Calculated properties

crystal & space group & case & theory & remark & result \\
\hline
decomposition of HCOOH* into HCOO* and H* over Ru(0001) with MeCp preadsorbed at 1.9 × 10¹⁴ cm⁻² & - & simulation cell of 1.59 nm² in the surface plane & optB88-vdW//rev-vdW-DF2 & the same calculation in rev-vdW-DF2 missed its lab check on clean surfaces' barriers; any barrier to entering the layer is left out & energy of the transition state relative to the gas-phase reactant -0.63 eV \\
Sc solute at the Σ5 (310)[001] STGB in bcc Mo & - & occupying Mo lattice sites, 6.37 solutes per nm² & LAK + Landauer transport & the same calculation in r2SCAN missed its lab check on pure metals' clean boundaries; may not be converged & specific resistance added to the clean boundary's 1.05 fΩ m²; specific resistance 1.75 fΩ m²; mean electron reflection probability 67.5 %; Landauer conductance per area 0.3850 ×10¹⁵ S/m² \\
disilicon dinitride oxide & - & O knock-on, sinoite-type, a > b > c, coordinated by 2 Si, 200-atom cell, T = 0 K, initial velocity along [-0.15 1 0.99], 64° from a bond vector toward a neighbor, aimed to miss the O atom 3.3 Å ahead by 0.7 Å & r2SCAN molecular dynamics & - & farthest excursion of the struck atom (after a recoil of 11.9 eV) 1.96 Å; farthest excursion of the struck atom (after a recoil of 14.3 eV) 2.40 Å; farthest excursion of the struck atom (after a recoil of 15.7 eV) 3.41 Å; farthest excursion of the struck atom (after a recoil of 17.2 eV) 4.09 Å \\
bixbyite indium oxide & - & substitutional calcium on the indium site ($\mathrm{Ca_{In}}$), on In bonded to 6 O at 2.18 Å on average, magnetization 1 μB per cell at charge 0 and 0 μB per cell at charge -1 & HISS + one-dimensional multiphonon theory with HSE06 coupling & the same atoms are lower as another defect; such values missed their lab check badly, and real capture can be far faster & direct multiphonon capture cross-section at 300 K (electron capture at charge 0) 3e-18 cm² \\
one Cl atom on free-standing monolayer 1H-MoS2 with O in place of one S of the upper face & - & where it lands from above & r2SCAN+rVV10 & - & harmonic wavenumber of the guest with the sheet held still (highest mode) 170 cm-1 \\
trigonal Ni$_{2}$Al$_{3}$ & P$\bar{3}$m1, no. 164 & isolated [2$\bar{1}$$\bar{1}$0] nanowire with a diameter of 1.15 nm, made, modeled as a periodic Al$_{19}$Ni$_{12}$ cell of 31 atoms & PBEsol on rescaled r2SCAN geometries & - & density of states at the Fermi level 0.279 states/(eV atom) \\
gallium zinc oxide (amorphous, 5 Ga per 1 Zn) & - & O atom (bonded to 3 Ga; 3.27 Å from the defect) at an O vacancy holding one H (charge -1; as H on metal; the missing O was bonded to 3 Ga; nearest metals Ga at 1.9 Å, Ga at 2.0 Å, Ga at 2.5 Å, Ga at 2.9 Å and Zn at 3.0 Å) & r²SCAN & not checked against measurements; a learned potential made the glass; metals trap two of the electrons; includes a lasting rearrangement of the glass; without the cell's charged background, about 0.2 eV higher per unit of positive charge; with the core hole its sign may differ & initial-state O 1s binding-energy shift (relative to its element's mean in the defect-free film) -0.12 eV; initial-state O 1s binding-energy shift (relative to the same atom without the defect) 0.23 eV \\
monoclinic zirconia & - & substitutional carbon on the oxygen site ($\mathrm{C_{O}}$), on O bonded to 3 Zr at 2.09 Å on average, magnetization 0 μB per cell at charge +6 and 1 μB per cell at charge +5 & HSE06 & it has rearranged away from the named sites; one charge is never the lowest (negative U); an unsure charge correction; such values missed their lab check & relaxation energy (charge +6, from the geometry of charge +5) 2.15 eV; Huang Rhys factor (charge +6, from the geometry of charge +5) 42; effective phonon energy (charge +6, along the +6/+5 configuration coordinate) 49 meV; relaxation energy (charge +5, from the geometry of charge +6) 1.43 eV; Huang Rhys factor (charge +5, from the geometry of charge +6) 26; effective phonon energy (charge +5, along the +6/+5 configuration coordinate) 50 meV \\
reaction 2 Co(EtCp)2(g) + SiHCl3(g) → Co2Si(s) + 11/3 cyclo[C(CHCH3)CHCHCHCH](g) + 7/6 C2H4(g) + 3 HCl(g) & - & - & ωB97M(2) with measured sublimation enthalpies and rev-vdW-DF2's formation energy of the solid & the same calculation in ωB97M-V missed its lab check & reaction enthalpy at 298 K 7.55 eV \\
shorted FeCAP made of (001)-oriented Pca21 Hf$_{0.5}$Zr$_{0.5}$O$_{2}$ and (111)-oriented, titanium-terminated TiN electrodes & - & 8 cation planes thick, ordered alloy, rock-salt TiN strained to fit the film, abrupt single-domain model, polarization counted from cubic fluorite, with Hf in place of all the outermost cations at its top interface, at the bottom electrode & spin-polarized r2SCAN+rVV10 on geometries relaxed without spin & the same calculation in r2SCAN+rVV10 missed its lab check; includes any change in the interface's bonding & change in the electron barrier on polarization switching (pointing away from the electrode minus toward it) 0.50 eV \\
indium zinc oxide (amorphous, 5 In per 1 Zn) & - & O atom (bonded to 4 In; to 3 In without the defect; 3.19 Å from the defect) at an O vacancy holding two H (charge 0; as two H on metals; the missing O was bonded to 3 In; nearest metals In at 1.8 Å, In at 2.3 Å, In at 2.4 Å, In at 3.1 Å and In at 3.3 Å) & r²SCAN & not checked against measurements; a learned potential made the glass; with the core hole its sign may differ & initial-state O 1s binding-energy shift (relative to its element's mean in the defect-free film) -0.03 eV; initial-state O 1s binding-energy shift (relative to the same atom without the defect) 0.28 eV \\
C$_{2}$H$_{6}$ on hydroxylated β-Ga$_{2}$O$_{3}$(010) with 5.8 nm⁻² terminal and 5.8 nm⁻² bridging OH & - & molecularly adsorbed at 0.73 per nm² & ωB97M-V//r2SCAN+rVV10 & not checked against measurements & adsorption energy (negative if bound) -0.35 eV \\
a-InGaZnO (In:Ga:Zn = 5:1:6) & - & O atom (neighbours Zn at 1.95 Å (which has 4 O), Zn at 1.97 Å (4 O), Zn at 1.97 Å (4 O), Zn at 2.13 Å (4 O); 2.77 Å from the defect) at interstitial H (charge -1; as H on metal; nearest metals Zn at 1.7 Å, Zn at 1.8 Å, Zn at 2.9 Å, Zn at 2.9 Å and In at 3.1 Å) & r²SCAN & not checked against measurements; a learned potential made the glass; usually not the lowest form at this charge; without the cell's charged background, about 0.2 eV higher per unit of positive charge; with the core hole its sign may differ & initial-state O 1s binding-energy shift (relative to its element's mean in the defect-free film) 0.07 eV; initial-state O 1s binding-energy shift (relative to the same atom without the defect) -0.32 eV \\
silicon-I & - & bismuth substitutional next to the silicon self-interstitial ($\mathrm{Bi_{Si}}$–$\mathrm{Si_{i}}$), net magnetization 0 μB (q = +3), 1 μB (q = +2) & r²SCAN & one charge is never the lowest (negative U); the pair isn't bound at some charges; this method missed its lab check & transition level above valence band (+3/+2) 0.06 eV; transition level below conduction band (+3/+2) 0.71 eV \\
reaction SiH$_{2}$Cl$_{2}$* → SiHCl$_{2}$* + H* on Si-terminated CoSi$_{2}$(111) precovered with 3.6 CO per nm² & - & simulation cell of 1.12 nm² in the surface plane & r2SCAN+rVV10//rev-vdW-DF2 & not checked against measurements & reaction energy (each species adsorbed separately) -0.58 eV \\
antipolar orthorhombic (Pbca) ZrO2 with La on 6.25% of the cation sites and compensating vacancies on 1.56% of the O sites & - & clamped to the polar phase's (001) plane at -3% biaxial strain, in its own lowest orientation, one quasi-random Zr30La2O63 cell & r2SCAN+rVV10 & not checked against measurements & shortest edge of the pseudocubic cell 4.934 Å; middle edge of the pseudocubic cell 5.141 Å; longest edge of the pseudocubic cell 5.338 Å \\
RuAl & Pm-3m & Rh migration by the vacancy mechanism, on Ru's site, paired with a vacancy of Ru, rich limits set by the pure elements or spontaneous vacancies, ignoring other compounds & optB86b-vdW on r2SCAN geometries & the same calculation in r2SCAN missed its lab check; diffusion in real samples may be far faster & activation energy of diffusion with equilibrium vacancies (Ru-rich) 3.83 eV; activation energy of diffusion with equilibrium vacancies (Al-rich) 2.57 eV \\
aqueous-phase oxidation by H$_{2}$O$_{2}$ of the Si-H bond in silicon modeled as a Si(SiH$_{3}$)$_{3}$-H cluster & - & 6 additional explicit water molecules, 1 M etchant, single-step oxidation & LC-ωPBE-D3(BJ)/SMD//B3LYP-D4 & this method missed its lab check & Gibbs energy barrier at 25 °C (largest rise from the reactants or any minimum reached first) 167.2 kJ/mol; log10 of the Eyring rate per bond in s⁻¹ (25 °C, 1 mol/L of etchant) -16.5 \\
bare Al(111) & - & surface Al atom (bonded to 9 Al, and to Ta of the adsorbate; level with the adsorbate-free surface's top heavy atom) beside intact adsorbed TaCl5, coverage 0.91 per nm² & r2SCAN ΔSCF on r2SCAN+rVV10 geometries & its lab check passed, but had no case like this & core-level Al 2p3/2 binding energy (from the Fermi level, calibrated to one measured line) 72.43 eV; core-level Al 2p3/2 binding-energy shift (relative to the substrate's own line) -0.22 eV; initial-state part of the Al 2p3/2 shift (relative to the substrate's own line) -0.26 eV; final-state (screening) part of the Al 2p3/2 shift (relative to the substrate's own line) 0.04 eV \\
the aqueous cleavage of the Si-O bond of Si(OSiH3)2(O⁻)-OSiH3 (a cluster model of SiO2 in an alkali) by water (helped by H3PO4) & - & 3 further explicit waters, etchant at 1 mol/L, associative path & LC-ωPBE-D3(BJ)/SMD//B3LYP-D4 & this method missed its lab check & Gibbs energy of the reactant complex relative to the separated reactants (25 °C) -51.4 kJ/mol; Gibbs energy of the first intermediate relative to the separated reactants (adduct, 25 °C) -0.9 kJ/mol; Gibbs energy of the second transition state relative to the separated reactants (H transfer, 25 °C) -1.3 kJ/mol; Gibbs energy of the second intermediate relative to the separated reactants (adduct, 25 °C) -6.5 kJ/mol; Gibbs energy of the third intermediate relative to the separated reactants (adduct, 25 °C) -4.7 kJ/mol; Gibbs energy of the fourth transition state relative to the separated reactants (Si-O breaks, 25 °C) 3.1 kJ/mol \\
RuH$_{2}$F$_{3}$···AlH$_{2}$F product complex formed by gas-phase ligand exchange between RuHF$_{4}$ and AlH$_{3}$ & - & quartet electronic state & ωB97M-V//ωB97X-D3(BJ) (ωB97X-V for some structures) & not checked against measurements & enthalpy at 298 K relative to the separated reactants -213.4 kJ/mol \\
gaseous TeCl(NiPr2) & - & name: chloro(diisopropylamido)tellurium & binary-encounter-Bethe (BEB) theory on G0W0 levels//ωB97X-D3(BJ) & not checked against measurements & electron energy at the peak of the ionization cross section 68 eV \\
amorphous InGaZnO$_{4}$ surface with 6.9 OH groups per nm² & - & band of the Ga-O stretch of OH bonded to Ga (the higher in wavenumber of 2 such; one mode per cell) at the reacting site before the step O-HfCl3* + H2O → O-HfCl2(OH)* + HCl (earlier: HfCl4 binds at O-H and loses Cl as HCl), lateral cell size 1.2 nm² & PBEsol & such values missed their lab check in r2SCAN+rVV10; one small patch, and a learned potential made the glass; other bonds also changed, which the equation doesn't show & harmonic wavenumber 669 cm-1 \\
Ta$_{72}$Si$_{18}$C$_{10}$ (amorphous) & - & static configuration from a melt quench & LDA + Kubo-Greenwood on PBEsol geometries & the same calculation in r2SCAN missed its lab check on glasses; a learned potential made the glass & residual resistivity 168 μΩ cm \\